Within EAM (force field), Al₃W₂Mo [P2/m] is found to have a bulk modulus B of 107 GPa.

YScF₆ [Fm-3m] was studied in DFT (PBEsol), where its isotropic Poisson ratio (VRH) equals 0.319.